Calculated properties

Mg$_3$Hg$_2$STe$_4$ (space group No. 160)
functional: PET-OMat-S (machine-learned potential)
formation energy per atom: -0.62 eV per atom

WGaBr$_6$ (space group No. 216)
functional: PET-MAD-S 1.6 (machine-learned potential)
formation energy per atom: -0.63 eV per atom

Mn$_2$CuPb (space group No. 216)
functional: PBEsol
formation energy per atom: 0.41 eV per atom

Ge3Sn2SeTe4 (space group Cm)
functional: PET-OMat-S (machine-learned potential)
formation energy per atom: -0.19 eV per atom

HfTi$_2$SiC$_4$ (space group No. 156)
functional: r2SCAN-L
formation energy per atom: -0.31 eV per atom

Cu$_2$STe (space group No. 122)
functional: HSE06
formation energy per atom: -0.08 eV per atom

Ga$_4$Al$_2$As$_3$Sb$_3$ (space group No. 156)
functional: PET-OMAD-S (machine-learned potential)
formation energy per atom: -0.20 eV per atom

filled skutterudite CeRu₄Sb₁₂
functional: PBEsol
formation energy per atom: -0.35 eV per atom

Ta3Nb3W4Mo4 (space group Amm2), Amm2 order with 50% unlike pairs
functional: PET-OMat-S (machine-learned potential)
formation energy per atom: -0.05 eV per atom

AuCu$_4$Mg$_3$Zn (space group No. 42)
functional: MS1
remark: doubtful: it includes the strain energy of another functional's geometry
formation energy per atom: -0.17 eV per atom

W2VCo2Si4 (space group P3m1)
functional: r²SCAN
formation energy per atom: -0.04 eV per atom

Mn4Pt2CuAu (space group C222)
functional: r²SCAN
formation energy per atom: -0.48 eV per atom

Mo$_2$As$_2$P (space group No. 8)
functional: PET-OMat-S (machine-learned potential)
formation energy per atom: -0.30 eV per atom

orthorhombic Ag₂ZnGeS₂Se₂ (space group Fmm2, no. 42)
functional: r²SCAN
formation energy per atom: -0.41 eV per atom

MoCo$_3$Si$_4$ (space group No. 146)
functional: r²SCAN
formation energy per atom: -0.31 eV per atom

BaSrS$_2$O$_8$ (space group No. 164)
functional: r²SCAN
formation energy per atom: -2.43 eV per atom

CsRbH$_2$Cl$_4$ (space group No. 97)
functional: MACE-MPA-0 (machine-learned potential)
formation energy per atom: -1.42 eV per atom

LiTePSe (space group R3m)
functional: PBEsol+D3(BJ)
remark: doubtful: it includes the strain energy of another functional's geometry
formation energy per atom: -0.15 eV per atom

MoCo$_4$Al$_5$ (space group No. 123)
functional: HSE06
remark: doubtful: the cells may be in different spin or electronic states, so their differences needn't come from the stated change
formation energy per atom: -0.36 eV per atom

C$_{11}$H$_{17}$NSe$_3$ (space group No. 1)
functional: r2SCAN+D3(BJ)
formation energy per atom: -0.06 eV per atom

In$_3$BP$_4$ (space group No. 160)
functional: PET-MAD-S 1.6 (machine-learned potential)
formation energy per atom: -0.08 eV per atom

Pu$_4$YCo$_3$ (space group No. 140)
functional: BEEF-vdW
remark: doubtful
formation energy per atom: -0.10 eV per atom

MgSO (space group No. 44)
functional: MACE-MPA-0 (machine-learned potential)
formation energy per atom: -1.39 eV per atom

LaZnGa (space group No. 12)
functional: r²SCAN
formation energy per atom: -0.61 eV per atom